First-principles data

CCSD(T)//PBE0-D3(BJ) gives the gas-phase reaction AlH2(Me-amd) → AlH2 + Me-amd (Me-amd: N,N'-dimethylacetamidinate) (remark: not checked against measurements; the program warned about an electronic state) a molar reaction enthalpy at 298 K of 519.7 kJ/mol.

r²SCAN predicts that 1/2[1-10](111) slip in InAs (F-43m) (in the shuffle set, under 2% compressive biaxial strain in the plane) has a magnitude of the slip displacement vector of 4.233 Å.

PBEsol on rescaled r²SCAN geometries gives a free-standing 0.66 nm thick (111) film of Rh (Fm-3m) (3 atomic layers, with 8 F atoms/nm² adsorbed in an ordered layer on the top face, 300 K, current along [1-21]) (remark: not checked against measurements) a ballistic conductance divided by width (G<sub>b</sub>/W) of 13.9 G₀/nm, a Sharvin conductance per unit area of 1.65 ×10¹⁵ S/m², a specific ballistic conductance (G/A) divided by its bulk value of 0.710, a conductivity normalised by its bulk value at the same constant τ of 0.494 and a ballistic conductance relative to the clean film along the same crystal direction of 0.800.

rev-vdW-DF2 gives the reaction Ru(tmm)(CO)2* → Ru(tmm)(CO)* + CO* on Ru(10-11) (tmm: trimethylenemethane) (remark: this method missed its lab check) a reaction barrier measured from the adsorbed reactant of 0.36 eV.